Calculated properties

Compound & Symmetry & Functional & Result \\
\hline
potassium copper chloride (K$_{3}$Cu$_{2}$Cl$_{9}$) & #164 & r²SCAN & energy above the convex hull 39 meV/atom; cohesive energy E$_{c}$ 2.85 eV/atom; crystallographic density D$_{x}$ 2.79 g/cm^3 \\
KNaGdNbO$_{5}$ & #129 & r²SCAN & mean K Bader volume 19.9 Å3; mean Na Bader volume 8.0 Å3; mean Gd Bader volume 14.3 Å3; mean Nb Bader volume 10.2 Å3; mean O Bader volume 15.8 Å3 \\